Calculations on one HF molecule in amorphous sp²-bonded BN with r2SCAN+rVV10 (remark: not checked against measurements; the glass is a bond-switching model; for the intact gas, which may also react with the glass; may be too low, as a cell with no path isn't counted; in some cells the gas reacts beyond the saddle) yield an energy barrier for permeation from the gas phase to the highest saddle point on the most favourable path through the glass, median across 2 simulation cells of 1.17 eV, a permeation activation energy EP including zero-point energy (highest point of the easiest path across the glass, gas-phase reference, 2-cell median) of 1.23 eV, a median diffusion barrier over 2 cells (highest point on the lowest-barrier path through the glass, relative to the lowest-energy site) of 1.81 eV and a migration energy Em including zero-point energy (highest point of the easiest path across the glass, relative to the most stable site, 2-cell median) of 1.81 eV.
Calculations on an S atom (bonded to 3 O and C) of intact adsorbed MeSO3H on clean (110) surface of molybdenum (θ = 0.89 nm⁻²) with r2SCAN ΔSCF on r2SCAN+rVV10 geometries (remark: not checked against measurements; at best metastable, as a reacted form is lower) yield a core-level S 2p3/2 binding-energy shift (relative to S bonded to 3 O and C in gaseous MeSO3H, after adding the adsorbate-free surface's work function) of -0.68 eV, an initial-state part of the S 2p3/2 shift (relative to S bonded to 3 O and C in gaseous MeSO3H, after adding the adsorbate-free surface's work function) of 2.14 eV and a final-state (screening) part of the S 2p3/2 shift (relative to S bonded to 3 O and C in gaseous MeSO3H, after adding the adsorbate-free surface's work function) of -2.82 eV.
With r2SCAN meta-GGA, we obtain for an In atom (with a share of the trapped electrons; neighbours O at 2.08, 2.09 and 2.13 Å; nearest metal In at 2.81 Å; 4.34 Å from the defect) at interstitial H (charge -1; as a hydroxyl; nearest metals Zn at 2.3 Å, In at 2.5 Å, In at 2.6 Å, In at 3.0 Å and Ga at 3.5 Å) in amorphous InGaZnO₄ with a low mass density of 5.53 g cm⁻³ (remark: a learned potential made the glass; metals trap two of the electrons, and in HSE06 such forms are almost never as stable as charge +1; includes a lasting rearrangement of the glass) a ns(defect) − ns(no defect) within the same atom's sphere of 0.10.
Calculations on an O atom (bonded to 2 In and 2 Zn; 3.01 Å from the defect) at interstitial H (charge +1; as a hydroxyl; nearest metals Zn at 2.4 Å, Zn at 2.6 Å, Zn at 2.6 Å, Zn at 2.6 Å and Zn at 2.7 Å) in amorphous In-Zn oxide (In:Zn = 1:2) with r2SCAN meta-GGA (remark: such values missed their lab check; a learned potential made the glass; the structure isn't a minimum in HSE06) yield a ¹⁷O quadrupolar coupling constant C_Q of -3.27 MHz and an asymmetry parameter of the nuclear quadrupole interaction of 0.79.
With a collision-limit estimate on r2SCAN-D4//PBE0-D3(BJ), we obtain for the gas-phase reaction Ti(vinyl)Cl3 → TiCl3 + vinyl (remark: not checked against measurements) a log₁₀ of the upper-bound high-pressure-limit rate coefficient in s⁻¹ at 200 °C of -9.5, a log₁₀ of the upper-bound high-pressure-limit rate coefficient in s⁻¹ at 300 °C of -4.7 and a log₁₀ of the upper-bound high-pressure-limit rate coefficient in s⁻¹ at 400 °C of -1.3.
With LAK on r2SCAN geometries, we obtain for an O atom (bonded to 3 Zn; 2.81 Å from the defect) at an O vacancy holding two H (charge 0; as two H on metals; the missing O was bonded to 1 In, 1 Ga and 1 Zn; nearest metals Ga at 2.2 Å, Zn at 2.2 Å, In at 2.3 Å, Zn at 3.3 Å and Zn at 3.5 Å) in non-crystalline In–Ga–Zn oxide with [In]:[Ga]:[Zn] = 1:3:6 (remark: such values missed their lab check; a learned potential made the glass) a ¹⁷O quadrupolar coupling constant C_Q of 4.21 MHz.
With PBEsol on HSE06 geometries, we obtain for the (Va_O + Va_O) complex in o-HfO₂ [No. 29] (-1 charge state, spin-1/2, at O sites with 4 and 4 Hf neighbors at average distances of 2.18 and 2.18 Å respectively, near-C1 symmetry) (remark: this charge is never the stable one; the electron may be partly the host's own) a spin population summed over all Hf atoms of 0.71 electrons and a spin population summed over all O atoms of 0.29 electrons.
Calculations on CH2CHC adsorbed on Ni/Si-terminated NiSi(111) with rev-vdW-DF2 yield a Bader charge on the adsorbate (net) of -2.56 e, an adsorption-induced work function change at a coverage of one adsorbate per 1.16 nm² of -0.29 eV and a wavenumber of the stiffest harmonic adsorbate mode of 2966 cm^-1.
With transition-state theory on r2SCAN+rVV10, we obtain for the reaction Si-H* + RuCpEt(CO)2 → Si-RuEt(CO)2* + CpH (RuCpEt(CO)2 = dicarbonyl(cyclopentadienyl)(ethyl)ruthenium) on Si(100)-(2×1) with two H per dimer, one on each dimer atom (1.18 nm² supercell, gas pressure 10 Pa) (remark: this method missed its lab check on sticking probabilities) a common logarithm of the net per-site reaction rate in s⁻¹ at 150 °C, competition from other reactions ignored of -16.5, a common logarithm of the net per-site reaction rate in s⁻¹ at 250 °C, competition from other reactions ignored of -13.4, a common logarithm of the net per-site reaction rate in s⁻¹ at 350 °C, competition from other reactions ignored of -11.3 and a common logarithm of the net per-site reaction rate in s⁻¹ at 450 °C, competition from other reactions ignored of -9.7.
With HSE06 hybrid DFT, we obtain for the (Va_Al + Hᵢ) complex in θ-Al₂O₃ [No. 12] (lowest-energy configuration for each charge state) (remark: the supercell may bias an open shell's anisotropy; not checked against measurements) an E_f(strained) − E_f(unstrained) for q = -1 at EF = E_VBM, hydrostatic ΔV/V0 = -1.5% of -56 meV, an E_f(strained) − E_f(unstrained) for q = -1 at EF = E_VBM, hydrostatic ΔV/V0 = +1.5% of 43 meV, a change in defect formation energy at -2% biaxial strain in the (001) plane for charge state -1, with the Fermi level at the VBM of -362 meV, a change in defect formation energy at +2% biaxial strain in the (001) plane for charge state -1, with the Fermi level at the VBM of 342 meV, a formation energy relative to the unstrained crystal at -1% strain under [100] uniaxial stress, charge -1, Fermi energy at the valence band edge of -13 meV and a formation energy relative to the unstrained crystal at +1% strain under [100] uniaxial stress, charge -1, Fermi energy at the valence band edge of 17 meV.
Calculations on the (N_O + Va_O) complex in rhombohedral perovskite LaAlO₃ (in the lowest-energy configuration along its migration path) with DFT (PBEsol) (remark: rough, as the host's stress is far from linear; a rival form or path lies close; not checked against measurements) yield a relaxation volume (charge state +1, electron reservoir at the VBM) of 1.4 Å^3 and an Ω_rel for q = +1 with EF at the conduction-band minimum of 0.2 Å^3.
With DD-PBE0, we obtain for N_O in amorphous Ga-Zn oxide (Ga:Zn = 1:2) (on a threefold O site with Ga (1.86, 1.87 Å) and Zn (2.00 Å) neighbors in the defect-free host, Fermi energy at the conduction band edge, with respect to ½N₂ and ½O₂) (remark: a learned potential made the glass; not checked against measurements, and a related check on crystals missed; a single hole may be bound too weakly; one site in one model) an E_f (q = 0) of 4.52 eV.
Calculations on one Fe atom on free-standing monolayer 1T-PtSe2 with one Pt vacancy with r2SCAN+rVV10 (remark: this method missed its lab check; may not be converged; the atom pulls one of the sheet's from its place) yield an ETS (through-sheet penetration, free atom = 0) of -3.40 eV, a formation energy of the pass-through transition state, referenced to bulk Fe of 1.48 eV and a saddle-point energy for permeation through the sheet, relative to an adatom on the pristine sheet of -1.23 eV.
With harmonic transition-state theory on r2SCAN+rVV10//rev-vdW-DF2, we obtain for AlBr₃(ads) → AlBr₂(ads) + Br(ads) on Al-terminated Al₃Ta(110) (remark: the same calculation in rev-vdW-DF2 missed its lab check on barriers) a log10 of the forward rate coefficient in s⁻¹ at 200 °C of 7.8, a log10 of the forward rate coefficient in s⁻¹ at 300 °C of 8.7, a log10 of the forward rate coefficient in s⁻¹ at 400 °C of 9.2, a log10 of the reverse rate coefficient in s⁻¹ per surface site at 300 °C, for unit coverages of the reacting species of 11.5 and a base-10 logarithm of the reactive sticking coefficient at 300 °C of 0.0.
With r2SCAN+rVV10, we obtain for the Ruddlesden–Popper (RP) compound Sr₂TiO₄ ((001) film clamped to the lattice of SrVO3, space group I4/mmm, the ideal Ruddlesden-Popper cell's axes a ≤ b) (remark: this method missed its lab check; r2SCAN+rVV10 missed a lab check of how strain shifts anatase's soft mode) a frequency of the soft mode polarized along a of 173 cm^-1, a frequency of the soft mode polarized along b of 173 cm^-1, an ω_soft (E ∥ c) of 220 cm^-1, a soft-mode dielectric strength normalised to the sum over all polar phonons (E ∥ a) of 0.44, a fractional soft-mode contribution to ε_ion along b of 0.44 and a relative contribution of the soft mode to the lattice dielectric constant along c of 0.32.
Calculations on O* + HI* → OH* + I* on IrSi(011) (Si termination, cell axes b < a < c) with harmonic transition-state theory on r2SCAN+rVV10//rev-vdW-DF2 (remark: the same calculation in rev-vdW-DF2 missed its lab check on barriers) yield a common logarithm of the rate constant of the forward reaction in s⁻¹ per site, at 200 °C and unit coverages of 12.6, a common logarithm of the rate constant of the forward reaction in s⁻¹ per site, at 300 °C and unit coverages of 12.6, a common logarithm of the rate constant of the forward reaction in s⁻¹ per site, at 400 °C and unit coverages of 12.7 and a log10 of the reverse rate coefficient in s⁻¹ per surface site at 300 °C, for unit coverages of the reacting species of -9.6.
With rev-vdW-DF2//r2SCAN+rVV10, we obtain for the reaction N-H* + N-SiH2Cl* → (N)2SiH2* + HCl (later ligand exchange; following N-H* + SiH2Cl2 → N-SiH2Cl* + HCl; the grafted Si is bonded to one NH of the surface) on β-Si₃N₄(0001), surface coverage 6.0 NH₂ nm⁻² and 6.0 NH nm⁻² (periodic surface cell, 1.50 nm²) (remark: not checked against measurements) a reaction energy to the separated products at the best site found of 1.15 eV.
With r2SCAN-D4//ωB97X-D3(BJ), we obtain for the oxidative addition reaction RhCl(PF₃) + SiH₂Cl₂ → RhH(SiHCl₂)Cl(PF₃) in the gas phase (remark: the same calculation in ωB97M-V missed its lab check on transition metals' reaction enthalpies) a ΔH_rxn at 298 K of -226.6 kJ/mol.
With RPBE on r2SCAN geometries, we obtain for W-site Rh in amorphous W₃₆Si₁₄N₅₀ (average over sites) (remark: not checked against measurements; a learned potential made the glass; some hops don't start from their lowest state; other atoms move most in some hops; some hops differ from the host atom's; only 2 sites gave a value; sites were chosen for an easy hop of the host's atom) a ΔEa vs W self-diffusion, vacancy hop (barrier difference − binding) of -0.56 eV.
With LAK on r2SCAN geometries, we obtain for an O atom (bonded to 1 In and 2 Ga; 3.20 Å from the defect) at an O vacancy holding two H (charge +2; as one H on metal and a hydroxyl; the missing O was bonded to 3 In and 1 Ga; nearest metals Ga at 1.7 Å, In at 2.3 Å, In at 2.6 Å, In at 2.9 Å and In at 3.3 Å) in non-crystalline In–Ga–Zn oxide with [In]:[Ga]:[Zn] = 3:1:1 (remark: such values missed their lab check; a learned potential made the glass) a ¹⁷O quadrupolar coupling constant C_Q of 4.59 MHz.
Calculations on the second intermediate in the aqueous cleavage of the Si-O bond of Si(OH)3-OZr(OH)3 (a cluster model of a silicate of Zr) by OH⁻ (3 further explicit waters, etchant at 1 mol/L, associative path; at this point: adduct) with ωB97M-V/SMD//B3LYP-D4 yield a Wiberg bond index (WBI) for the Si-O bond to the departing group of 0.44, an IAO charge on the central Si atom of 1.86 e and an IAO charge q(O) of the leaving atom of -0.83 e.
With r2SCAN with semicore states, we obtain for an O atom (bonded to 4 In at 2.05 to 2.42 Å) in amorphous In₂O₃ (quenched sample no. 1, free of defects) (remark: such values missed their lab check; a learned potential made the glass) a ¹⁷O quadrupolar coupling constant C_Q of 1.57 MHz.
With harmonic transition-state theory on RPBE//rev-vdW-DF2, we obtain for the reaction Co(cyclo[C(CHCH3)CHCHCHCH])(EtCp)* → Co(EtCp)* + cyclo[C(CHCH3)CHCHCHCH]* on Al/Co-terminated CoAl(110) (remark: no saddle, as the path falls straight to the products) a log10 of the forward rate coefficient in s⁻¹ at 200 °C of 13.0, a log10 of the forward rate coefficient in s⁻¹ at 300 °C of 13.1, a log10 of the forward rate coefficient in s⁻¹ at 400 °C of 13.1 and a log10 of the reverse rate coefficient in s⁻¹ per surface site at 300 °C, for unit coverages of the reacting species of -3.8.
With r2SCAN meta-GGA, we obtain for the perfect 1/3⟨11-20⟩ basal screw dislocation in hexagonal GaN [No. 186] (Burgers vector 1/3⟨11-20⟩, line along ⟨11-20⟩, core structure: glide set, reconstructed with a double period, dipole array with cores 16 Å apart) (remark: not checked against measurements) a θ_min (dislocation core) of 86 deg, a max. bond angle in the core region of 133 deg, a minimum relative change in atomic Voronoi volume at the dislocation core, relative to bulk of -10.9 % and a max. ΔV/V_bulk of the atomic Voronoi cells at the core of 18.8 %.